Simulation summary

formula & system & theory & remark & result \\
\hline
reaction ring-C6* → chain-C6* on Al/Co-terminated CoAl(110) & chain-C6: a chain of bare carbon atoms, ring-C6: a ring of bare carbon atoms & harmonic transition-state theory on rev-vdW-DF2 & this method missed its lab check on barriers & log10 of the forward rate constant in s⁻¹ (200 °C) 5.5; log10 of the forward rate constant in s⁻¹ (300 °C) 6.9; log10 of the forward rate constant in s⁻¹ (400 °C) 7.9; log10 of the backward rate constant in s⁻¹ (300 °C) -9.3 \\
surface reaction CO(ads) → C(ads) + O(ads) on Mo(110) with 10.7 preadsorbed O atoms per nm² & surface cell area 1.12 nm² & harmonic transition-state theory on rev-vdW-DF2 & this method missed its lab check on clean surfaces' barriers; the layer has a lower arrangement that the search missed; the layer rearranges into a higher form than its reference, and a lower one may exist & log10 of the forward rate constant in s⁻¹ (200 °C) 0.7; log10 of the forward rate constant in s⁻¹ (300 °C) 2.6; log10 of the forward rate constant in s⁻¹ (400 °C) 3.9; log10 of the backward rate constant in s⁻¹ (300 °C, per site at unit coverages) -9.0 \\
dissociation of adsorbed cyclo[CH(SiH)CHCHCHCH] into adsorbed Cp and SiH on the Ni-terminated (100) surface of δ-Ni2Si (lattice parameters b < a < c) & - & harmonic transition-state theory on r²SCAN+rVV10//rev-vdW-DF2 & the same calculation in rev-vdW-DF2 missed its lab check on barriers & log10 of the forward rate constant in s⁻¹ (200 °C) 6.7; log10 of the forward rate constant in s⁻¹ (300 °C) 7.9; log10 of the forward rate constant in s⁻¹ (400 °C) 8.8; log10 of the backward rate constant in s⁻¹ (300 °C, per site at unit coverages) 8.3 \\
the reaction Al(N(CH3)2)2F* → Al(N(CH3)2)F* + N(CH3)2* on Al/Ir-terminated IrAl(110) & - & harmonic transition-state theory on RPBE//rev-vdW-DF2 & - & log10 of the forward rate constant in s⁻¹ (200 °C) 5.0; log10 of the forward rate constant in s⁻¹ (300 °C) 6.5; log10 of the forward rate constant in s⁻¹ (400 °C) 7.5; log10 of the backward rate constant in s⁻¹ (300 °C, per site at unit coverages) 7.4; log10 of the reaction probability per collision from the gas (300 °C) -1.6 \\
the reaction SiCl3CH3* → SiCl2CH3* + Cl* on Si-terminated TaSi2(10-12) & - & harmonic transition-state theory on optB88-vdW//rev-vdW-DF2 & the same calculation in rev-vdW-DF2 missed its lab check on barriers & log10 of the forward rate constant in s⁻¹ (200 °C) 5.5; log10 of the forward rate constant in s⁻¹ (300 °C) 6.7; log10 of the forward rate constant in s⁻¹ (400 °C) 7.5; log10 of the backward rate constant in s⁻¹ (300 °C, per site at unit coverages) 0.9; log10 of the reaction probability per collision from the gas (300 °C) -5.1 \\
loss of a C atom from CH2C(C)C(C)CHCHCC* to the Ru(0001) surface, leaving CH2C(C)C(C)CHCHC* + C* & - & harmonic transition-state theory on RPBE//rev-vdW-DF2 & - & log10 of the forward rate constant in s⁻¹ (200 °C) 2.6; log10 of the forward rate constant in s⁻¹ (300 °C) 4.4; log10 of the forward rate constant in s⁻¹ (400 °C) 5.6; log10 of the backward rate constant in s⁻¹ (300 °C, per site at unit coverages) -0.6 \\
CHC(CF3)O* → CC(CF3)O* + H* on Rh(211) & - & harmonic transition-state theory on r²SCAN+rVV10//rev-vdW-DF2 & the same calculation in rev-vdW-DF2 missed its lab check on barriers; the slab's lower magnetic state isn't used & log10 of the forward rate constant in s⁻¹ (200 °C) 13.0; log10 of the forward rate constant in s⁻¹ (300 °C) 13.1; log10 of the forward rate constant in s⁻¹ (400 °C) 13.1; log10 of the backward rate constant in s⁻¹ (300 °C, per site at unit coverages) 5.3 \\
the reaction TiCpCl3* → Ti(cyclo[CCHCHCHCH])Cl3* + H* on Al-terminated γ-TiAl(110) & - & harmonic transition-state theory on rev-vdW-DF2 & this method missed its lab check on barriers & log10 of the forward rate constant in s⁻¹ (200 °C) 3.2; log10 of the forward rate constant in s⁻¹ (300 °C) 4.8; log10 of the forward rate constant in s⁻¹ (400 °C) 5.9; log10 of the backward rate constant in s⁻¹ (300 °C, per site at unit coverages) -2.1; log10 of the reaction probability per collision from the gas (300 °C) -4.3 \\
SiHCH3(a) → SiCH3(a) + H(a) on the Si-terminated (112) face of the tetragonal polymorph of MoSi2 & - & harmonic transition-state theory on r²SCAN+rVV10//rev-vdW-DF2 & the same calculation in rev-vdW-DF2 missed its lab check on barriers & log10 of the forward rate constant in s⁻¹ (200 °C) 6.2; log10 of the forward rate constant in s⁻¹ (300 °C) 7.4; log10 of the forward rate constant in s⁻¹ (400 °C) 8.2 \\
the reaction cyclo[C(CHCH3)CHCHCHCH]* + O* → cyclo[C(CHCH2)CHCHCHCH]* + OH* on Ir(111) & - & harmonic transition-state theory on rev-vdW-DF2 & this method missed its lab check on barriers; a lower path, on which other bonds change too, may exist & log10 of the forward rate constant in s⁻¹ (200 °C, per site at unit coverages) -2.3; log10 of the forward rate constant in s⁻¹ (300 °C, per site at unit coverages) 0.5; log10 of the forward rate constant in s⁻¹ (400 °C, per site at unit coverages) 2.4; log10 of the backward rate constant in s⁻¹ (300 °C, per site at unit coverages) 1.9 \\
SiH4_ads + Cl_ads → SiH3_ads + HCl_ads over IrSi(011) with Si termination (cell axes b < a < c) & - & harmonic transition-state theory on optB88-vdW//rev-vdW-DF2 & the same calculation in rev-vdW-DF2 missed its lab check on barriers & log10 of the forward rate constant in s⁻¹ (200 °C, per site at unit coverages) -2.1; log10 of the forward rate constant in s⁻¹ (300 °C, per site at unit coverages) 0.3; log10 of the forward rate constant in s⁻¹ (400 °C, per site at unit coverages) 2.0; log10 of the backward rate constant in s⁻¹ (300 °C, per site at unit coverages) 1.6 \\
the reaction CH3CH(C)NC(CH3)N* → CH3C(N)N* + CH3CHC* on Co(0001) & - & harmonic transition-state theory on rev-vdW-DF2 & this method missed its lab check on barriers & log10 of the forward rate constant in s⁻¹ (200 °C) 6.0; log10 of the forward rate constant in s⁻¹ (300 °C) 7.3; log10 of the forward rate constant in s⁻¹ (400 °C) 8.2; log10 of the backward rate constant in s⁻¹ (300 °C, per site at unit coverages) 4.5 \\
Mo(NH3)Br3* → Mo(NH2)Br3* + H* on the Mo/N-terminated β-Mo2N(001) surface & - & harmonic transition-state theory on RPBE//rev-vdW-DF2 & the barrier may be far too high, as the path may not begin at the reactant's lowest pose & log10 of the forward rate constant in s⁻¹ (200 °C) 4.9; log10 of the forward rate constant in s⁻¹ (300 °C) 6.2; log10 of the forward rate constant in s⁻¹ (400 °C) 7.2; log10 of the backward rate constant in s⁻¹ (300 °C, per site at unit coverages) -1.5 \\
reaction Ni(iPr-dad)* → Ni* + iPr-dad* on Si-terminated NiSi2(111) & iPr-dad: 1,4-diisopropyl-1,4-diazabutadiene & harmonic transition-state theory on RPBE//rev-vdW-DF2 & the saddle has no imaginary mode on a rigid slab; the barrier may be too low, as DFT didn't follow the whole path & log10 of the forward rate constant in s⁻¹ (200 °C) 7.9; log10 of the forward rate constant in s⁻¹ (300 °C) 8.7; log10 of the forward rate constant in s⁻¹ (400 °C) 9.3; log10 of the backward rate constant in s⁻¹ (300 °C, per site at unit coverages) 3.2 \\
decomposition of SiCl3OCH(CH3)2* into CH3CH(CH3)O* + SiCl3* on the Si-terminated (021) facet of TiSi2 in the C49 structure (cell axes a < c < b) & - & harmonic transition-state theory on RPBE//rev-vdW-DF2 & a lower path, on which other bonds change too, may exist; the reactant is unbound in this method, so this means little & log10 of the forward rate constant in s⁻¹ (200 °C) -8.0; log10 of the forward rate constant in s⁻¹ (300 °C) -4.6; log10 of the forward rate constant in s⁻¹ (400 °C) -2.3 \\
SiHN(C(CH3)(NCH(CH3)2))(CH(CH3)2)* → iPr-amd* + SiH* on the Ni/Si-terminated NiSi(111) surface & iPr-amd: N,N'-diisopropylacetamidinate & harmonic transition-state theory on r²SCAN+rVV10//rev-vdW-DF2 & the same calculation in rev-vdW-DF2 missed its lab check on barriers; the surface itself rearranges; the saddle has no imaginary mode on a rigid slab & log10 of the forward rate constant in s⁻¹ (200 °C) 7.0; log10 of the forward rate constant in s⁻¹ (300 °C) 7.9; log10 of the forward rate constant in s⁻¹ (400 °C) 8.6 \\
the reaction CuO(dmap)* → CuO* + dmap* on Cu(111) & dmap: 1-dimethylamino-2-propoxide & harmonic transition-state theory on RPBE//rev-vdW-DF2 & - & log10 of the forward rate constant in s⁻¹ (200 °C) 4.0; log10 of the forward rate constant in s⁻¹ (300 °C) 5.6; log10 of the forward rate constant in s⁻¹ (400 °C) 6.7; log10 of the backward rate constant in s⁻¹ (300 °C, per site at unit coverages) 12.1 \\
elementary step TaF5* + AlH2* → TaF4* + AlH2F* on Al-terminated Al3Ta(110) & - & harmonic transition-state theory on RPBE//rev-vdW-DF2 & - & log10 of the forward rate constant in s⁻¹ (200 °C, per site at unit coverages) 12.3; log10 of the forward rate constant in s⁻¹ (300 °C, per site at unit coverages) 12.4; log10 of the forward rate constant in s⁻¹ (400 °C, per site at unit coverages) 12.5; log10 of the backward rate constant in s⁻¹ (300 °C, per site at unit coverages) 4.4 \\
elementary step Si2H6* → SiH3SiH2* + H* on the Si-terminated (011) surface of PtSi (axes b < a < c) & - & harmonic transition-state theory on rev-vdW-DF2 & this method missed its lab check on barriers & log10 of the forward rate constant in s⁻¹ (200 °C) 9.8; log10 of the forward rate constant in s⁻¹ (300 °C) 10.1; log10 of the forward rate constant in s⁻¹ (400 °C) 10.4; log10 of the backward rate constant in s⁻¹ (300 °C, per site at unit coverages) -0.9; log10 of the reaction probability per collision from the gas (300 °C) -2.0 \\
the reaction TaNCl3* → TaCl3* + N* on N-terminated ε-TaN(10-11) & - & harmonic transition-state theory on r²SCAN+rVV10//rev-vdW-DF2 & the same calculation in rev-vdW-DF2 missed its lab check on barriers; the saddle is mainly another motion than the bond's breaking & log10 of the forward rate constant in s⁻¹ (200 °C) -7.2; log10 of the forward rate constant in s⁻¹ (300 °C) -3.8; log10 of the forward rate constant in s⁻¹ (400 °C) -1.4; log10 of the backward rate constant in s⁻¹ (300 °C, per site at unit coverages) 4.3 \\
loss of one H atom from adsorbed CH2CC to the surface, forming CHCC* and H*, on Al-terminated RuAl(100) & - & harmonic transition-state theory on r²SCAN+rVV10//rev-vdW-DF2 & the same calculation in rev-vdW-DF2 missed its lab check on barriers & log10 of the forward rate constant in s⁻¹ (200 °C) 2.2; log10 of the forward rate constant in s⁻¹ (300 °C) 4.2; log10 of the forward rate constant in s⁻¹ (400 °C) 5.7; log10 of the backward rate constant in s⁻¹ (300 °C, per site at unit coverages) 7.4 \\
reaction AlH3(N(CH3)3)* → AlH3* + N(CH3)3* on Al/Ni-terminated NiAl(110) precovered with 1.2 acac per nm² & 1.64 nm² cell, acac: acetylacetonate & harmonic transition-state theory on RPBE//rev-vdW-DF2 & only an estimate, as no saddle converged; may be too fast, as any rise to the separated fragments isn't counted & log10 of the forward rate constant in s⁻¹ (200 °C) 8.6; log10 of the forward rate constant in s⁻¹ (300 °C) 9.5; log10 of the forward rate constant in s⁻¹ (400 °C) 10.1; log10 of the reaction probability per collision from the gas (300 °C, if the layer doesn't block it) -0.4 \\
the reaction SiHCl3* → SiHCl2* + Cl* on Co/Si-terminated CoSi2(110) & - & harmonic transition-state theory on r²SCAN+rVV10//rev-vdW-DF2 & the same calculation in rev-vdW-DF2 missed its lab check on barriers; it probably has a faster way to split & log10 of the forward rate constant in s⁻¹ (200 °C) 9.2; log10 of the forward rate constant in s⁻¹ (300 °C) 9.7; log10 of the forward rate constant in s⁻¹ (400 °C) 10.1; log10 of the backward rate constant in s⁻¹ (300 °C, per site at unit coverages) 0.3; log10 of the reaction probability per collision from the gas (300 °C) -2.6 \\
the reaction MoOCl* → MoO* + Cl* on Si-terminated Mo3Si(110) & - & harmonic transition-state theory on rev-vdW-DF2 & this method missed its lab check on barriers & log10 of the forward rate constant in s⁻¹ (200 °C) 3.1; log10 of the forward rate constant in s⁻¹ (300 °C) 4.7; log10 of the forward rate constant in s⁻¹ (400 °C) 5.9; log10 of the backward rate constant in s⁻¹ (300 °C, per site at unit coverages) 10.2 \\